Computed values

Sr3ZnCoO6 in C2/c | r2SCAN+U | single-axis rms displacement u_rms (Sr, 298 K): 0.074 Å | single-axis rms displacement u_rms (Zn, 298 K): 0.084 Å | single-axis rms displacement u_rms (Co, 298 K): 0.059 Å | single-axis rms displacement u_rms (O, 298 K): 0.083 Å
BeAs2 in P21/c, holes | r2SCAN+SOC (remark: The undoped crystal's own electrons and holes change the coefficient by 10 μV/K or more up to 10¹⁸ per cm³ at 900 K, and the second set's often at heavier doping and lower temperature too. Those values hang on the gap, and on giving electrons and holes the same relaxation time. r2SCAN usually makes a gap too narrow. HSE06 gives these bands a gap of 1.40 eV) | absolute Seebeck coefficient S(T = 300 K) at doping level N = 1e+18 cm⁻³: 487 μV/K | absolute Seebeck coefficient S(T = 300 K) at doping level N = 1e+19 cm⁻³: 292 μV/K | absolute Seebeck coefficient S(T = 300 K) at doping level N = 1e+20 cm⁻³: 114 μV/K | absolute Seebeck coefficient S(T = 300 K) at doping level N = 1e+21 cm⁻³: 27 μV/K
ordered ZnSn0.5Si0.5N2 in I-4 | r²SCAN | maximum thickness-shear electromechanical coupling coefficient k²: 2.7 % | maximum e_31,f: 0.59 C m⁻² | energy harvesting figure of merit in the optimum orientation: 3.8 GPa
LaSF in P4/nmm, electrons | r2SCAN+SOC | peak relaxation-time-normalized power factor at 300 K: 3.3 ×10¹⁰ W/(m K² s) | peak relaxation-time-normalized power factor at 600 K: 9.2 ×10¹⁰ W/(m K² s) | peak relaxation-time-normalized power factor at 900 K: 16 ×10¹⁰ W/(m K² s)
GdBiO3 in R-3 | r²SCAN | ΔE_f: -2.45 eV atom⁻¹
BaMn(PO4)F2 in P21/c | r2SCAN+U | r.m.s. amplitude of vibration of phosphorus parallel to the a axis at 298 K: 0.078 Å | rms vibrational amplitude of P in the b direction at 298 K: 0.085 Å | r.m.s. amplitude of thermal vibration of P along the c-axis at T = 298 K: 0.075 Å | r.m.s. amplitude of vibration of oxygen parallel to the a axis at 298 K: 0.105 Å | rms vibrational amplitude of O in the b direction at 298 K: 0.107 Å | r.m.s. amplitude of thermal vibration of O along the c-axis at T = 298 K: 0.101 Å
Sr2Cu2ZnO2S2 in I4/mmm, electrons | HSE06+SOC | absolute Seebeck coefficient S(T = 300 K) at doping level N = 1e+18 cm⁻³: -310 μV/K | absolute Seebeck coefficient S(T = 300 K) at doping level N = 1e+19 cm⁻³: -134 μV/K | absolute Seebeck coefficient S(T = 300 K) at doping level N = 1e+20 cm⁻³: -36 μV/K
SnP2Se3S3 in R3, T/K = 600 | r2SCAN+rVV10 | median group velocity of heat-carrying phonons along the direction of highest thermal conductivity: 2.0 km/s | median phonon scattering time for heat-carrying modes in the direction of best heat conduction: 12 ps